The (001) surface of As4Ca3Pd2 (space group C2/m, No. 12) (16.1 Å thick film) was studied in HSE06, where its calculated energy band gap equals 0.00 eV.
Within HSE06, Bi3C6N12Y (space group R3, No. 146) is found to have a calculated energy band gap of 3.24 eV.